Calculated properties

| Compound | Space group | Case | Theory | Remark | Energy of formation [eV] |
|---|---|---|---|---|---|
| CdSiAsP | I212121 | neutral As-on-P antisite, 32-atom cell, from the pure elements | r2SCAN | - | 0.17 |
| trigonal indium gallium aluminum selenide (InGa₂AlSe₄) | P3m1 | neutral gallium monovacancy (site 4 of 4), relative to the pure elements, supercell of 48 atoms | r2SCAN+rVV10 | doubtful: it includes the strain energy of another functional's geometry | 2.64 |
| cubic ZrCu₂Zn intermetallic | Fm3̄m | neutral zirconium monovacancy, relative to the pure elements, supercell of 32 atoms | rMS-RPBEl | doubtful: it includes the strain energy of another functional's geometry | 1.80 |
| trigonal hafnium tin platinum sulfide (HfSnPtS₆) | P3m1 | neutral hafnium on the tin site, relative to the pure elements, supercell of 36 atoms | r2SCAN+D3(BJ) | - | -3.30 |
| tetragonal Ir₂RhCo₄Ni intermetallic | P4/mmm | neutral iridium monovacancy (next to 8 Co and 4 Rh), relative to the pure elements, supercell of 32 atoms | PBEsol | - | 1.73 |
| tetragonal FeRh₂Pt intermetallic | P4/mmm | neutral iron on the platinum site, relative to the pure elements, supercell of 32 atoms | BEEF-vdW | doubtful: it includes the strain energy of another functional's geometry | 0.42 |
| trigonal Ag₅Cu₄ intermetallic | P3̄m1 | neutral nitrogen interstitial, 36-atom simulation cell, Cu-rich chemical potentials | HSE06 | doubtful: it includes the strain energy of another functional's geometry | 1.59 |
| ZrIBr2 | Amm2 | neutral Zr-on-I antisite, 32-atom cell, from the pure elements | rVV10 | - | 5.19 |
| Rb2CuTaS4 | Fddd | neutral Rb vacancy, 32-atom cell, from the pure elements | LDA | doubtful: it includes the strain energy of another functional's geometry | 3.91 |
| tetragonal MgRh₂Pt intermetallic | P4/mmm | neutral magnesium monovacancy, relative to the pure elements, supercell of 32 atoms | HSE06 | doubtful: it includes the strain energy of another functional's geometry | 3.49 |
| hexagonal scandium gallium oxide (Sc₃GaO) | P6₃/mmc | neutral scandium monovacancy, relative to the pure elements, supercell of 30 atoms | PBEsol | - | 1.33 |
| HfPd9Bi2 | P4/mmm | neutral Pd vacancy (site 4 of 4), 24-atom cell, from the pure elements | SevenNet-l3i5 (machine-learned potential) | - | 1.21 |
| triclinic MgGa₂Se₂Te₂ | P1 | neutral gallium monovacancy (site 1 of 2), relative to the pure elements, supercell of 35 atoms | r2SCAN | - | 2.88 |
| Ga7P4AsSb2 | Cm | neutral Li interstitial, 28-atom cell, from the pure elements | WC | doubtful: it includes the strain energy of another functional's geometry | 0.29 |
| InGa5Sb6 | R3 | neutral Ga vacancy (site 2 of 3), 24-atom cell, from the pure elements | PBEsol | - | 1.79 |
| cubic Ti₆Ir₇Al₁₆ intermetallic | Fm3̄m | neutral iridium monovacancy (site 1 of 2), relative to the pure elements, supercell of 29 atoms | r2SCAN | - | 3.12 |
| tetragonal tin sulfide (Sn₄S₅) | I4/m | neutral tin monovacancy, 36-atom simulation cell, S-rich chemical potentials | PBEsol | - | 0.05 |
| tetragonal RuRh₅Pd₂ intermetallic | I4/mmm | neutral ruthenium monovacancy, relative to the pure elements, supercell of 32 atoms | optPBE-vdW | doubtful: it includes the strain energy of another functional's geometry | 1.38 |
| rhombohedral Ti₂MoCo₉ intermetallic | R3m | neutral cobalt monovacancy (site 2 of 3), relative to the pure elements, supercell of 36 atoms | LDA | doubtful: it includes the strain energy of another functional's geometry | 2.72 |
| Ti3WSi8 | C222 | neutral Ti vacancy (site 1 of 2), 24-atom cell, from the pure elements | PET-OMat-S (machine-learned potential) | - | 3.76 |
| tetragonal barium palladium nitride (BaPdN) | P4₂/mmc | neutral nitrogen monovacancy, relative to the pure elements, supercell of 24 atoms | HSE06 | doubtful: it includes the strain energy of another functional's geometry | 1.04 |
| rhombohedral Ca₂BiSbO₆ | R3 | neutral bismuth self-interstitial, relative to the pure elements, supercell of 40 atoms | LAK | doubtful: it includes the strain energy of another functional's geometry | 6.27 |
| GeSi3C | Cm | neutral C vacancy (next to 1 Ge and 3 Si), 40-atom cell, from the pure elements | PBEsol | - | -1.68 |
| tetragonal LaLuCu₂O₂Se₂ | P4mm | neutral copper on the lutetium site, relative to the pure elements, supercell of 32 atoms | SevenNet-0 (machine-learned potential) | - | 7.14 |